α-Fe(1 1 1), 11.3 Å film by PBE → calculated band gap 0.00 eV; vs observed: bulk Fe (Im-3m): band gap = 0 eV (a metal, no gap)
ordered In0.5Ga0.5O, Cd-for-In substitution (CdIn) in a sheet, 25% Cd by PBEsol (remark: doubtful) → work function 4.25 eV
ordered ZnSe0.5Te0.5 (space group P3m1) by LDA → lowest optical phonon at the zone centre (negative if imaginary) 43.79 cm⁻¹
metacinnabar (HgS), (1 1 0) slab, 8.3 Å film by PW91 → electron affinity 4.63 eV